ZrPd<sub>2</sub>Pt in #123
functional: r2SCAN
elastic constant C<sub>11</sub>: 304 GPa
elastic constant C<sub>12</sub>: 172 GPa
elastic constant C<sub>13</sub>: 148 GPa
elastic constant C<sub>33</sub>: 300 GPa
elastic constant C<sub>44</sub>: 105 GPa
elastic constant C<sub>66</sub>: 121 GPa